Q: What does r2SCAN give for the S–Sc antisite pair in orthorhombic discandium trisulfide in Fddd, no. 70 (charge: 0) (remark: ends as another defect, in which an exchanged atom lies far from the site that it was given)?
A: The energy to exchange two nearby atoms is 6.69 eV.